[rev-vdW-DF2//r2SCAN+rVV10] Ge(100)-(2×1):H (one H on each dimer atom) with 1.6 H per nm² replaced by F, removal of one surface atom as GeF(g), 1.28 nm² surface cell (remark: not checked against measurements; an upper bound): removal energy at the easiest site found, with any ligands taken from the surface = 4.25 eV
[LAK on r2SCAN geometries] a-GaZnO (Ga:Zn = 2:1), O atom (bonded to 2 Ga and 1 Zn; 2.89 Å from the defect) at interstitial H (charge +1; as a hydroxyl; nearest metals Ga at 2.5 Å, Zn at 2.6 Å, Ga at 3.2 Å, Zn at 3.3 Å and Ga at 3.3 Å) (remark: such values missed their lab check; a learned potential made the glass; includes a lasting rearrangement of the glass; the sign means little, as η is near 1): ¹⁷O quadrupolar coupling constant C_Q = 4.52 MHz
[rev-vdW-DF2] α-cristobalite SiO2(101) with 4.9 single silanols per nm², band of the skeletal bend at CH bonded to two C and Ru (mixed with the bend of CH bonded to two C and Ru; skeletal bend at Ru bonded to five C and two O; the higher in wavenumber of 2 such; one mode per cell) at the reacting site before the step O-Ru(C5H5)* + HCOOH → O-Ru(O2CH)* + CpH (earlier: RuCp2 binds at O-H and loses Cp as CpH), 1.6 nm² cell (remark: not checked against measurements): surface-normal component of the infrared intensity per cell = 1.3 km/mol
[transition-state theory on RPBE with r2SCAN+rVV10's prefactor] a single Ag adatom on Pt(111) under 1.5% of biaxial compression (remark: not checked against measurements; only a scale, as the barrier is under 3 kT): hopping rate per path in the easiest direction at 100 °C = 9.1e+10 s⁻¹, hopping rate per path in the easiest direction at 250 °C = 2e+11 s⁻¹, hopping rate per path in the easiest direction at 400 °C = 3.2e+11 s⁻¹
[GGA-PBEsol] amorphous solid Ni60Al15C25, quenched melt, initial moments set parallel (remark: some light atoms bonded to each other; a learned potential made the glass): Al-to-closest-Al separation (typ.) = 2.84 angstrom, characteristic distance from Al to its nearest C neighbour = 2.61 angstrom, characteristic distance from Al to its nearest Ni neighbour = 2.38 angstrom, C-to-closest-C separation (typ.) = 1.43 angstrom, characteristic distance from C to its nearest Ni neighbour = 1.88 angstrom, Ni-to-closest-Ni separation (typ.) = 2.43 angstrom
[HSE06 ΔSCF on r2SCAN geometries] monoclinic hafnia, Si_{Hf}-Sc_{Hf}, charge -1, atom: O with 1 Si at 1.63 Å, 1 Hf at 2.04 Å and 1 Sc at 2.17 Å, 1.6 Å from the defect (remark: such values missed their lab check): O 1s binding energy shift with respect to the corresponding site in the pristine bulk = 0.61 eV, O 1s core-level binding energy shift relative to the average over O sites in the perfect crystal = 0.35 eV
[HSE06 on r2SCAN+rVV10 geometries] (Ca, Ge) co-doped layered hexagonal AlN with 25% Ca and 25% Ge on the cation sites, layers held flat, fully relaxed, single Al24Ca12Ge12N48 SQS (remark: not checked against measurements): E_VBM − E_VBM(wurtzite), aligned at the anions = 0.37 eV, LUMO level relative to the wurtzite phase's LUMO, aligned at the anions = 0.03 eV
[r²SCAN] gallium nitride, Zn_{Ga}-S_{N}, in the q = 0 charge state (remark: such values missed their lab check, which had only other elements): mean initial-state Ga 2p binding energy shift of 3 atoms at 2.8 Å from the defect centre, relative to the pristine crystal = 0.43 eV, mean initial-state Ga 2p binding energy shift of 4 atoms at 3.3 Å from the defect centre, relative to the pristine crystal = -0.12 eV, mean initial-state Ga 2p binding energy shift of 2 atoms at 3.7 Å from the defect centre, relative to the pristine crystal = -0.16 eV, mean initial-state Ga 2p binding energy shift of 2 atoms at 3.9 Å from the defect centre, relative to the pristine crystal = -0.17 eV
[r2SCAN on HSE06 geometries] theta-Al2O3 (C2/m), F on O's site next to F on O's site, charge +1, spin 1/2, on the O site with 3 Al at a mean 1.83 Å and the O site with 3 Al at a mean 1.79 Å, about C1 symmetry, nucleus: Al with 3 O at 1.75 to 1.80 Å and 1 F at 1.98 Å, 2.71 Å from the atom with the most spin (remark: this charge is never the stable one): ²⁷Al quadrupolar coupling constant = 17.2 MHz, integrated spin magnetization in the atom's Voronoi volume = 0.236 electrons
[LDA on r2SCAN+rVV10 geometries] wurtzite-type Al0.67Sc0.33N(0001) capacitor with Ti-terminated TiN(111) electrodes at zero bias, 8 cation planes thick, ordered alloy with zigzag chains of the rarer cation, rock-salt TiN strained to fit the film, abrupt single-domain model, with Pt in place of the metal of the electrode's first plane at its top interface, at the top electrode (remark: the same calculation in r2SCAN+rVV10 missed its lab check; the electrode is strained by up to 5.6%; an electrode reconstructed; includes any change in the interface's bonding): Δφ_Bn on switching P from pointing toward the electrode to pointing away from it = -0.56 eV
[HSE] O_i in amorphous InGaZnO4 generated with a cooling rate of 3 K/ps, site average (remark: a learned potential made the glass; not checked against measurements; it may sooner change its charge at some sites; a lower hop is often missed): lowest single-hop barrier (charge -2, the spare oxide ion moves on) = 0.76 eV
[PBEsol ΔSCF on r2SCAN+rVV10 geometries] Si(100)-(2×1):H,OH with one of each on every dimer and all OH along the same edge of the row, O atom (bonded to C and Ti; one of 4 alike) of intact adsorbed Ti(OMe)4, coverage 0.85 × 10¹⁴ cm⁻² (remark: not checked against measurements; the surface is metastable, as it has a lower form; at best metastable, as a reacted form is lower): core-level O 1s binding-energy shift (relative to O bonded to C and Ti in gaseous Ti(OMe)4) = -1.25 eV
[DD-PBE0 on HSE06 geometries] aluminum nitride, V_{N}-Hf_{Al}, charge -1, spin 1/2, about C1 symmetry, nucleus: Al with 3 N at 1.93 to 1.96 Å, 2.84 Å from the atom with the most spin (remark: the isotropic part lacks core polarization): isotropic hyperfine parameter a for ²⁷Al = 190 MHz, axial part b of the aluminum-27 hyperfine interaction (A∥ = A_iso + 2b) = 14.2 MHz
[LDA] La/Ta co-substituted rutile TiO2 (1 La and 1 Ta per 16 f.u., each replacing one Ti), space group P1, lowest-energy configuration sampled, fully relaxed at zero pressure, a ≤ b in the parent rutile frame (remark: the same calculation in r2SCAN+rVV10 missed its lab check; the rutile cell is partly reconstructed; the rutile cell can't hold a distortion that may lower it; the cell is polar, so this may be a frozen ferroelectric's response; undoped rutile TiO2 comes out much too soft): proportion of the ionic dielectric response along b arising from the soft phonon = 0.21
[PBEsol ΔSCF on HSE06 geometries] Al2O3 on In0.5Ga0.5As(110), added F atom (bonded to 1 Ga at 1.92 Å; 2.9 Å into the In0.5Ga0.5As from the interface) at an As dangling bond (backed by two Ga and one In) with added F (charge -2; 1.7 Å into the In0.5Ga0.5As from the interface) in a stack (remark: atoms' shifts narrowly missed their lab check; one small model of the interface; the alloy is an ordered stand-in; the passivant doesn't stay bonded at the defect; the defect has rebonded away from its first site): F 1s line position on the binding-energy scale (In0.5Ga0.5As VBM at zero, calibrated to one measured line) = 683.34 eV
[r²SCAN] cubic silicon carbide (F-43m), stretched equally in all directions within (100), thickness unconstrained: separation of the silicon–carbon neighbours most extended by the load when biaxially strained by 0% = 1.886 angstrom, separation of the silicon–carbon neighbours most extended by the load when biaxially strained by 0.8% = 1.893 angstrom, separation of the silicon–carbon neighbours most extended by the load when biaxially strained by 2% = 1.903 angstrom, separation of the silicon–carbon neighbours most extended by the load when biaxially strained by 4% = 1.920 angstrom, separation of the silicon–carbon neighbours most extended by the load when biaxially strained by 6% = 1.937 angstrom, separation of the silicon–carbon neighbours most extended by the load when biaxially strained by 8% = 1.955 angstrom
[rev-vdW-DF2] the reaction N2O* → NO* + N* on Ir(111) precovered with 2.9 CH2CHCH2 per nm², 1.03 nm² cell (remark: not checked against measurements): reaction energy for separately adsorbed reactants and products = -1.15 eV
[r²SCAN] Mg_i in amorphous Pd80Si20, atom relaxed after insertion at the largest voids, unweighted mean over sites (remark: a learned potential made the glass): electrons lost by Mg at its resting site (Bader analysis) = 1.61 e, V_B(Mg), relaxed site = 5.4 Å³, local magnetic moment of Mg in the relaxed position = 0 μ_B, nearest-neighbor distance of Mg in the relaxed structure = 2.53 angstrom
[LDA] perovskite CaTiO3 with 1 Mg for Ca in 8 formula units, stress-free, space group Pm, pseudocubic axes a ≤ b ≤ c (remark: not checked against measurements; the perovskite cell's tilts and polarity may come from its cation order): average bond angle at the anions bridging octahedra = 150.9 °, greatest deviation of any interaxial angle from 90° = 1.3 °
[HSE] amorphous InGa3Zn2O8 with an amorphous Al2O3 overlayer, added N atom (bonded to 1 H at 1.02 Å, 1 Ga at 1.88 Å, 1 Zn at 1.96 Å and 1 Al at 2.01 Å; 0.5 Å into the amorphous InGa3Zn2O8 from the interface) at N on O's site with added H (charge 0; 1.0 Å into the amorphous InGa3Zn2O8 from the interface) in a stack (remark: one small model of the interface): ground-state IAO charge of N = -1.10 e
[r²SCAN] amorphous InGaZnO_x (In/Ga/Zn molar ratio 3/2/1), In atom (with a share of the trapped electrons; neighbours O at 2.20, 2.26, 2.28 and 2.36 Å; nearest metal In at 2.95 Å; 1.86 Å from the defect) at an O vacancy holding one H (charge -1; as H on metal; the missing O was bonded to 1 In, 1 Ga and 1 Zn; nearest metals In at 1.9 Å, Ga at 2.0 Å, Zn at 2.4 Å, In at 2.5 Å and Ga at 3.0 Å) (remark: a learned potential made the glass; it may ionize in a larger cell; metals trap two of the electrons, and in HSE06 such forms are almost never as stable as charge +1; includes a lasting rearrangement of the glass): change in atomic-sphere s occupancy Δn_s (same atom, with the defect minus without) = 0.18
[PBEsol (partly with r2SCAN force constants) + T-matrix and Boltzmann transport] zinc selenide, Ga_{Zn}, charge +1, defect conc. 1E20 cm-3, w/o free-carrier scattering (remark: the same calculation in r2SCAN missed its lab check on dopants that give free carriers): mean rate of pure mass-difference scattering of phonons by defects at 0.5 THz = 9.1e-05 ns⁻¹, mean rate of pure mass-difference scattering of phonons by defects at 1 THz = 0.0022 ns⁻¹, mean rate of pure mass-difference scattering of phonons by defects at 1.5 THz = 0.031 ns⁻¹, mean rate of pure mass-difference scattering of phonons by defects at 2 THz = 0.20 ns⁻¹, mean rate of pure mass-difference scattering of phonons by defects at 3 THz = 0.14 ns⁻¹
[r2SCAN+rVV10] (100) HfF4, ligand transfer F* + GaCl3 → Cl* + GaFCl2, which hands Cl to a top Hf atom (originally bonded to 6 F), 1.52 nm² surface cell: new Cl–Hf bond length in the product = 2.30 angstrom
[r²SCAN] Ni substituting for Al at the Σ3 (112)[1-10] symmetric tilt grain boundary in L12 Al3Sc, substituting for Al 0.9 Å from the boundary plane, one solute atom per 1.64 nm² (remark: not checked against measurements): E_seg relative to a substitutional site in bulk Al3Sc (negative if bound) = 0.08 eV
[r2SCAN ΔSCF] monoclinic ZrO2 (P21/c), C on O's site next to Sr on Zr's site, charge 0, on the O site with 3 Zr at 2.05 to 2.16 Å, atom: Zr with 6 O at 1.96 to 2.33 Å and 1 C at 2.18 Å, 2.2 Å from the defect (remark: such values missed their lab check, which had only other elements): binding-energy shift of the Zr 3d photoemission peak from its position in the defect-free material = -0.87 eV, initial-state Zr 3d binding-energy shift with respect to the pristine crystal = -0.66 eV, final-state term of the Zr 3d CLS (referenced to the defect-free bulk) = -0.21 eV
[harmonic transition-state theory on optB88-vdW//rev-vdW-DF2] HCHO* → CH2* + O* on Mo(110) precovered with 10.7 O/nm², surface cell area 1.12 nm² (remark: the same calculation in rev-vdW-DF2 missed its lab check on clean surfaces' barriers; the layer has a lower arrangement that the search missed): log10(k_f/s⁻¹) at 200 °C = 4.5, log10(k_f/s⁻¹) at 300 °C = 6.1, log10(k_f/s⁻¹) at 400 °C = 7.1
[r²SCAN] a-GaZnO (Ga:Zn = 1:5), Zn atom (bonded to 4 O; to 5 O without the defect; 3.85 Å from the defect) at interstitial H (charge +1; as a hydroxyl; nearest metals Zn at 2.4 Å, Zn at 2.5 Å, Zn at 2.5 Å, Zn at 2.6 Å and Zn at 2.8 Å) (remark: not checked against measurements; a learned potential made the glass; includes a lasting rearrangement of the glass; without the cell's charged background, about 0.2 eV higher per unit of positive charge; with the core hole its sign may differ): initial-state Zn 1s core-level shift (CLS) from the mean Zn binding energy in the defect-free film = 0.18 eV, initial-state zinc 1s core-electron binding energy minus that of the same atom without the defect = 0.07 eV
[r2SCAN+rVV10] monolayer α-In2Se3-type In2SSe2 whose planes run S, In, Se, In, Se from the bottom, optimized from a polar initial structure, lower metal tetrahedrally and upper metal octahedrally coordinated (remark: not checked against measurements; another form is lower than the polar one): r(In–Se) at the 4-coordinate In site = 2.51 angstrom, r(In–S) at the 4-coordinate In site = 2.54 angstrom, shortest In–Se bond length for 6-coordinate In = 2.66 angstrom, longest In-Se distance for 6-coordinate In = 2.86 angstrom
[LAK with a full core hole on r2SCAN geometries] a-InGaO (In:Ga = 1:2), O atom (of a hydroxyl; neighbours Ga at 1.89 Å (which has 5 O), In at 2.22 Å (6 O); H at 0.995 Å; 0.99 Å from the defect) at interstitial H (charge +1; as a hydroxyl; nearest metals Ga at 2.4 Å, Ga at 2.5 Å, In at 2.6 Å, In at 2.9 Å and In at 3.1 Å), convolved with a 1 eV broadening function, energies calibrated on the observed peak of ZnO (remark: not checked against measurements; a learned potential made the glass): oxygen K-edge photoabsorption cross section at peak 1 of 2 = 0.77 Mb, cross section at the 2nd of 2 maxima in the O K-edge NEXAFS = 1.67 Mb
[HSE] cubic boron arsenide (F-43m), Ni_{B}, total magnetic moment 3 μB for q = 0 and 2 μB for q = -1 (remark: such values missed their lab check): luminescence band width at 0 K for capture of an electron by the defect with charge 0 = 0.13 eV, emission linewidth at 0 K for hole capture by the -1 charge state = 0.13 eV
[transition-state theory with Eckart tunneling on ωB97M-V//ωB97X-D3(BJ)] gas-phase ligand exchange Cu(iPr-amd) + SiCl4 → CuCl + SiCl3N(C(CH3)(NCH(CH3)2))(CH(CH3)2), iPr-amd: N,N'-diisopropylacetamidinate (remark: not checked against measurements; overstated, as the saddle lies below the reactants; the pair may be trapped as a complex): log10 k at 100 °C (high-pressure limit, k in cm³ molecule⁻¹ s⁻¹) = -15.9, log10 k at 200 °C (high-pressure limit, k in cm³ molecule⁻¹ s⁻¹) = -16.0, log10 k at 300 °C (high-pressure limit, k in cm³ molecule⁻¹ s⁻¹) = -15.9, log10 k at 400 °C (high-pressure limit, k in cm³ molecule⁻¹ s⁻¹) = -15.9
[HISS] substitutional Ge on an Si site near the amorphous SiO2/amorphous InGaZnO4 interface, layer: amorphous SiO2, distance from interface 2: 0.9 Å, bonded atoms: 4 O (remark: one site in one model; shallow levels aren't counted): lowest-formation-energy charge state across the whole amorphous InGaZnO4 band gap = 0.00 e